Computed values

Formula & Symmetry & Theory & Volume [Å3/atom] \\
\hline
In2CO & R-3m & r²SCAN+rVV10 & 14.6 \\